Q: What does r²SCAN+rVV10 give for a surface O atom (bonded to Si, and to V of the adsorbate; 0.4 Å below the adsorbate-free surface's top heavy atom) beside the adsorbed product of the step O-H* + VO(OiPr)3 → O-VO(OiPr)2* + iPrOH on hydroxylated α-cristobalite SiO2(101) (single silanols, 4.9 OH/nm²) (coverage 0.61 per nm²) (remark: the product may have lower forms)?
A: The O-Si bond distance is 1.62 Å and the oxygen–vanadium bond distance to the adsorbate is 1.77 Å.